Calculated properties

- reaction CH₃C(C)CC(CH₂)CH₂* + O* → CH₃C(C)CC(CH)CH₂* + OH* on the Ru(10-15) surface: r2SCAN+rVV10//rev-vdW-DF2 (remark: the same calculation in rev-vdW-DF2 missed its lab check) E_TS − E_IS, with the reactants adsorbed separately as the initial state 1.63 eV
- Si-N cleavage reaction in silicon nitride wet etching by aqueous HF₂⁻ (model cluster Si(NHSiH₃)₂(NH₂)-NH₂), 3 additional explicit water molecules, 1 M etchant, associative pathway, not the lowest path found: ωB97M-V/SMD//B3LYP-D4 (remark: this method missed its lab check; ωB97M-V's Si-N barriers are far below those from measured etch rates) maximum Gibbs energy rise from the reactants or any minimum to a later transition state at 25 °C 35.4 kJ/mol
- a Ga dangling bond (backed by three N) near the interface of SiO2 on the polar faces of GaN, 0.7 Å into the GaN from interface 1, the Ga face, (0001), of GaN against SiO2, total charge 0, reaction: among the atoms of Ga• + HCl, a step that breaks O-H and forms Ga-Cl: r2SCAN+rVV10 (remark: one path at one site in one model; the products have a lower arrangement; not checked against measurements) formation energy of the final state from the neutral dangling bond and gas-phase HCl 0.20 eV
- single Cu adatom at an A-type step on Cu(111) with Co in every other edge site: transition-state theory on r2SCAN+rVV10 with PBEsol's prefactor (remark: this method missed its lab check on barriers; the added element's arrangement is assumed) rate constant k(25 °C) per path for descent of the step by hopping 30 s⁻¹, rate constant k(100 °C) per path for descent of the step by hopping 4500 s⁻¹, rate constant k(250 °C) per path for descent of the step by hopping 1.4e+06 s⁻¹, rate constant k(400 °C) per path for descent of the step by hopping 3.3e+07 s⁻¹
- TiB₂ (titanium diboride) [P6/mmm, no. 191], Cu diffusion by exchange with a vacancy, substituting for Ti, as a complex with a vacant Ti site: RPBE on r2SCAN geometries (remark: not checked against measurements; may not be converged with the cell's size) impurity–vacancy binding energy (positive if attractive) -0.11 eV
- AlAs (aluminium arsenide), Clᵢ migration, path: the lowest for long-range travel, charge +1: HSE06 (remark: not checked against measurements) migration energy barrier 1.27 eV, pressure derivative of the migration barrier, dE_m/dP 3.4 Å3, lowest slope of migration energy vs. tensile biaxial strain in the (001) plane among hop orientations -50 meV/%, dE_m/dε for in-plane biaxial strain, (001) plane (ε > 0 in tension, max. over orientations) 49 meV/%, (∂E_m/∂ε)_min over orientations, uniaxial stress along [110], tension positive -24 meV/%, highest change in migration barrier per unit tensile strain over all orientations, uniaxial stress along [110] 28 meV/%
- amorphous InGaZnO_x (In/Ga/Zn molar ratio 1/1/2), Zn atom (bonded to 4 O; to 5 O without the defect; 3.86 Å from the defect) at an O vacancy (charge +2; the missing O was bonded to 1 In, 1 Ga and 2 Zn; nearest metals Zn at 1.8 Å, In at 2.3 Å, Zn at 2.5 Å, Zn at 3.0 Å and Ga at 3.1 Å): r2SCAN (remark: such values missed their lab check; a learned potential made the glass; includes a lasting rearrangement of the glass) ⁶⁷Zn quadrupole coupling constant (C_Q) 19.3 MHz, electric-field-gradient (EFG) asymmetry η 0.33
- gas-phase reaction Ge(dmamp)2 → Ge(dmamp) + dmamp, dmamp: 1-dimethylamino-2-methyl-2-propoxo: r2SCAN-D4//PBE0-D3(BJ) (remark: not checked against measurements) reaction enthalpy for bond cleavage at 298 K 358.9 kJ/mol
- interstitial H in amorphous InGaZnO4 (cooled at 270 K/ps), 168-atom sample no. 2: HISS + transition-state theory with r2SCAN prefactors (remark: a learned potential made the glass; the activation energy is too high, to judge by measurements) log D (base 10, D in cm²/s) at 200 °C with E_F pinned at the CBM and trapping in the -1 charge state -15.8, log D (base 10, D in cm²/s) at 400 °C with E_F pinned at the CBM and trapping in the -1 charge state -11.7
- 3C-carborundum, substitutional Cr on the C site, q = +1, spin moment 3 μB, Cr relaxed off-site into an interstitial-vacancy-like configuration, defect density 1e20 cm⁻³, without phonon-carrier scattering: PBEsol (partly with r2SCAN force constants) + T-matrix and Boltzmann transport (remark: the same calculation in r2SCAN missed its lab check on dopants that give free carriers; the defect's scattering is probably a little low; leaves out scattering by the defect's spin or reorientation; may not be converged in the phonon mesh) phononic thermal conductivity k_ph at 200 K 178 W m⁻¹ K⁻¹, phononic thermal conductivity k_ph at 400 K 119 W m⁻¹ K⁻¹, phononic thermal conductivity k_ph at 600 K 92.3 W m⁻¹ K⁻¹
- interstitial H near the interface of pseudomorphic Si on Si0.75Ge0.25(001), 1.3 Å into Si from interface 1, 2 Si bonds at q = +1, 1 Si bonds at q = -1: HSE06 (remark: one site in one model; this method missed its lab check) isotropic hyperfine coupling constant A_iso of the 29Si nucleus with the most spin density, charge state 0 -128.0 MHz
- hydroxylated m-HfO₂(001) slab with 7.6 bridge-bonded OH per nm² of surface, surface Hf atom (bonded to 6 O, and to N of the adsorbate; 0.9 Å below the adsorbate-free surface's top heavy atom) beside the adsorbed product of the step O-H* + Hf(NEtMe)4 → O-Hf(NEtMe)3* + HNEtMe, adsorption density 0.95 nm⁻²: r2SCAN ΔSCF on r2SCAN+rVV10 geometries (remark: its lab check passed, but had no case like this; the product may have lower forms; less sure for a transition metal in a compound) Hf 4f7/2 CLS relative to the substrate component -0.04 eV, initial-state contribution to the substrate-referenced hafnium 4f7/2 binding-energy shift -0.07 eV, Hf 4f7/2 core-level shift from the substrate line (final-state part only) 0.03 eV
- NiSi (nickel monosilicide) [Pnma, no. 62], substitutional In on the Ni site: r2SCAN In Bader charge 0.38 e, local magnetic moment on In 0.0 μ_B, relaxation volume ΔV_rel 15.9 Å3, closest In-Si contact 2.52 angstrom, closest In-Ni contact 2.62 angstrom
- gaseous AlH(AsH3)⁺, doublet, cation of: (arsine)hydridoaluminium: ωB97X-D3(BJ) centre-to-ligand Al–H distance 1.578 angstrom, r(Al-As) 2.569 angstrom, As–Al–H angle 105 °
- the gas-phase dissociative electron attachment e⁻ + SH(NEtMe) → SH + NEtMe⁻: PBE0-D3(BJ)//ωB97X-D3(BJ) (remark: not checked against measurements) E_th (thermochemical, 0 K) 1.92 eV
- the reaction C6H6* → cyclo[CCHCHCHCHCH]* + H* on Mo(321): rev-vdW-DF2 (remark: this method missed its lab check) activation energy from the adsorbed reactant 0.84 eV, TS energy vs. gas-phase reactant -1.63 eV
- intermediate in the aqueous cleavage of the Si-Si bond of Si(SiH3)2(OH)-SiH3 (a cluster model of silicon) by HF2⁻, 6 further explicit waters, etchant at 1 mol/L, associative path; at this point: adduct: B3LYP-D4/C-PCM Si(central)–Si(leaving) bond length 2.452 angstrom, silicon–fluorine distance in the new bond 1.881 angstrom, new bond–leaving group bond angle 179 °
- Ti(NH₂)F₃* + H* -> Ti(NH₂)F₂* + HF* on N/Ti-terminated TiN (100): harmonic transition-state theory on optB88-vdW//rev-vdW-DF2 (remark: the same calculation in rev-vdW-DF2 missed its lab check on barriers; freeing the products takes more than this barrier; a reactant or product has no intact minimum) log10 k_fwd (s⁻¹ per site, unit coverages) at 200 °C -11.9, log10 k_fwd (s⁻¹ per site, unit coverages) at 300 °C -7.4, log10 k_fwd (s⁻¹ per site, unit coverages) at 400 °C -4.2
- α-cristobalite SiO₂(101) slab with 4.9 Si-H terminations per nm² of surface, reaction Si-H* + SiMe3(NMe2) → Si-NMe2* + SiHMe3 (SiMe3(NMe2) = (dimethylamino)trimethylsilane), surface cell area 1.63 nm², p = 10 Pa: transition-state theory on rev-vdW-DF2//r2SCAN+rVV10 (remark: this method missed its lab check on sticking probabilities) Arrhenius activation energy E_a with the adsorbed state as initial state, T = 250 °C 1.48 eV, log k (base 10, k in s⁻¹) for the surface reaction from the adsorbed state at 250 °C -4.2, log10(k_rev/s⁻¹) at 250 °C -6.6, log10 of the reaction probability at 250 °C -18.6
- atomic H adsorbed on bare MgO(100), coverage 0.71 per nm²: RPBE-D3//r2SCAN+rVV10 (remark: not checked against measurements) adsorbate binding energy E_b (more negative = stronger binding) -0.72 eV, adsorption energy with respect to 1/2 H₂(g) 1.56 eV
- α-aluminum(III) oxide, complex of substitutional N on the O site and substitutional Si on the Al site, charge 0, C1 symmetry, local vibrational mode: the only one, mainly a stretch of Si-N: RPBE at r2SCAN's lattice (remark: its lab check passed, but had no case like this) wave number within the harmonic approximation 964 1/cm
- cyclo[CCH₂CH₂CHCCH₂CH₂CH]_ads → cyclo[CCH₂CH₂CHCCHCH₂CH]_ads + H_ads at the iridium (111) surface: rev-vdW-DF2 (remark: not checked against measurements) ΔE_r (each adsorbed species calculated separately) -0.38 eV
- ordered Hf₀.₅Zr₀.₅O₂ [Pc, no. 7], substitutional Ga on the Hf site, total spin moment of 0 μB in the -1 charge state and 1 μB in the -2 charge state: HISS + one-dimensional multiphonon theory with HSE06 coupling (remark: one charge is never the lowest (negative U); from an extrapolated curve; such values missed their lab check badly, and real capture can be far faster) σ_n(T = 300 K) for direct multiphonon capture of an electron at a defect of charge -1 6.1e-21 cm²
- dissociation of adsorbed CHCHCHCO into adsorbed CCHCHCO and H on Rh(111): harmonic transition-state theory on r2SCAN+rVV10//rev-vdW-DF2 (remark: the same calculation in rev-vdW-DF2 missed its lab check on barriers; the slab's lower magnetic state isn't used) log10 k_fwd (s⁻¹) at 200 °C 11.1, log10 k_fwd (s⁻¹) at 300 °C 11.5, log10 k_fwd (s⁻¹) at 400 °C 11.8, log10 of the reverse rate constant in s⁻¹ at 300 °C, per site at unit coverages 7.6